Computed values

ωB97X-D3(BJ) predicts that gaseous LaCl3(py)⁺ (doublet, cation of: trichloro(pyridine)lanthanum) has a largest Cl–La–N bond angle of 116 deg.